DFT results

Within r2SCAN+rVV10, tetragonal BiSnO2Br (I4mm, #107) is found to have an E_form of -1.34 eV atom⁻¹.
trigonal ZnGeTeO6 (P312, #149) was studied in r2SCANh, where its net magnetization equals 0.00 Bohr magnetons per atom.
Within DFT (r2SCAN), the (12-32) surface plane of rhombohedral Fe8Al (R-3, #148) is found to have a surface energy of 2.44 J m-2.
orthorhombic SrAu3In3 (Pmmn, #59) was studied in r2SCAN+rVV10, where its shear modulus G equals 24 GPa and its Young modulus equals 66 GPa.
Within r2SCAN+rVV10, the (310) surface plane of cubic La3PbC (Pm-3m, #221) is found to have a surface energy of 1.05 J m-2.
monoclinic Pd6Zn3In (P21/m, #11) was studied in DFT (r2SCAN), where its volume equals 14.8 Å³/atom.
Ca4Bi2O9 (P-3c1) was studied in hybrid DFT (HSE06), where its calculated minimum direct band gap equals 3.39 eV, its calculated band gap including spin-orbit coupling equals 3.34 eV, its density equals 5.56 g/cm3 and its formation energy ΔE_cp relative to the most competing phases equals -34 meV atom⁻¹.
Within r2SCAN+rVV10, the (110) surface plane of damiaoite (PtIn2) is found to have a surface energy of 1.19 J m-2.
orthorhombic Sc5PS4 (Immm, #71) was studied in r2SCAN+rVV10, for its lowest face, where its γ_s equals 0.87 J m-2 and its Φ equals 2.90 eV.
Within DFT (r2SCAN), tetragonal ScMn4Al8 (I4/mmm, #139) is found to have a net magnetization of 0.00 Bohr magnetons per atom.
The (010) surface plane of monoclinic Hg8Cd7PdO16 (C2/m, #12) was studied in DFT (r2SCAN), where its surface energy equals 0.55 J m-2.
Within DFT (r2SCAN), LuNiSi2 (Cmcm) is found to have a K_0 of 138 GPa.